| Crystal | Symmetry | Case | Functional | Remark | Result |
|---|---|---|---|---|---|
| W₃FeV₄ | Im3̄m | +5.4% shear deformation between [110] and [001] | TASK | - | density of states within about 0.2 eV of the Fermi level 0.450 states/eV per atom |
| W₄ZrSc | F4̄3m | - | HSE | - | density of states within about 0.2 eV of the Fermi level 0.584 states/eV per atom |
| MoTi₂Mg | P4/mmm | - | r²SCAN | - | density of states within about 0.2 eV of the Fermi level 0.959 states/eV per atom; mean Fermi velocity 2.679 10⁵ m/s |
| CoLaP | I4₁md | - | PBEsol+SOC | - | density of states within about 0.2 eV of the Fermi level 1.023 states/eV per atom |
| hexagonal GaTe | P6₃/mmc | - | LDA | - | density of states within about 0.2 eV of the Fermi level 0.016 states/eV per atom |
| CuAg | P-6m2 | - | HSE | - | density of states within about 0.2 eV of the Fermi level 0.247 states/eV per atom; mean Fermi velocity 14.05 10⁵ m/s; shear modulus (Hill average) 32.70 GPa; Young's modulus (Hill average) 88.64 GPa; elastic constant C11 156.8 GPa; elastic constant C12 94.07 GPa |
| AlRhIrMg | F4̄3m | - | MS2 | - | density of states within about 0.2 eV of the Fermi level 0.251 states/eV per atom; mean Fermi velocity 9.779 10⁵ m/s |
| AuNiIrBa | R3m | constrained to the BaIrNiCu lattice | HSE12+SOC | - | density of states within about 0.2 eV of the Fermi level 0.264 states/eV per atom; mean Fermi velocity 7.162 10⁵ m/s |
| RuTiSi | P6̄2m | - | GGA-PBEsol | - | density of states within about 0.2 eV of the Fermi level 0.648 states/eV per atom |
| Cu₇Ag | P4/mmm | - | r2SCAN+SOC | - | density of states within about 0.2 eV of the Fermi level 0.286 states/eV per atom |
| AlMg₆Ge | P4/mmm | - | HSE12 | - | density of states within about 0.2 eV of the Fermi level 0.327 states/eV per atom |
| MgPt₂Sc₃ | P4/mmm | - | MS1 | - | density of states within about 0.2 eV of the Fermi level 0.551 states/eV per atom |
| ordered TaTiGe₀.₅Si₀.₅ | P4mm | - | r²SCAN | - | density of states within about 0.2 eV of the Fermi level 0.523 states/eV per atom |
| Ba2P | Fm-3m | - | HSE | - | density of states within about 0.2 eV of the Fermi level 0.445 states/eV per atom; mean Fermi velocity 5.264 10⁵ m/s |
| Ag₃Zn | Pm3̄m | - | rev-vdW-DF2 | - | density of states within about 0.2 eV of the Fermi level 0.271 states/eV per atom; mean Fermi velocity 12.53 10⁵ m/s |
| ZrLaBa₂O₆ | C2/m | pressurized to 8 GPa | GGA-PBEsol | - | density of states within about 0.2 eV of the Fermi level 0.790 states/eV per atom |
| Hf3Sb | Pm-3m | - | r²SCAN | - | density of states within about 0.2 eV of the Fermi level 0.968 states/eV per atom; mean Fermi velocity 3.391 10⁵ m/s; Drude plasma energy (mean over directions) 4.410 eV; resistivity times mean free path, ρλ (mean over directions) 11.04 10⁻¹⁶ Ω m² |
| CGe2Si5 | Pmm2 | - | MVS | - | density of states within about 0.2 eV of the Fermi level 0.024 states/eV per atom |
| RuW₂Nb₂C₅ | P3m1 | - | r²SCAN | - | density of states within about 0.2 eV of the Fermi level 0.340 states/eV per atom |
| W6RuCo | Pm-3 | - | optPBE-vdW | - | density of states within about 0.2 eV of the Fermi level 1.208 states/eV per atom |
| Ir₂ZrCa | P4/mmm | biaxial ε_∥ = -1.5%, (001) plane | HSE | doubtful | density of states within about 0.2 eV of the Fermi level 0.277 states/eV per atom; mean Fermi velocity 7.548 10⁵ m/s |
| In₃AuZr₄ | P4/mmm | - | LDA | - | density of states within about 0.2 eV of the Fermi level 0.661 states/eV per atom |
| ordered Sn₀.₅Ge₂.₅C | R3m | biaxial ε_∥ = +1.5%, (0001) plane | HSE | - | density of states within about 0.2 eV of the Fermi level 0.065 states/eV per atom; energy relative to the unstrained cell 5.097 meV/atom; mean in-plane stress, positive in tension 2.709 GPa |
| SnTi₂N | R3̄m | - | LDA | - | density of states within about 0.2 eV of the Fermi level 0.673 states/eV per atom; mean Fermi velocity 3.973 10⁵ m/s |